Calculated properties

1. IrPrBr in No. 164, orbitals: Br Ir Pr: r2SCAN+rVV10 (remark: 4f moments left out) net magnetic moment per unit area of a freestanding monolayer 0 μB per nm²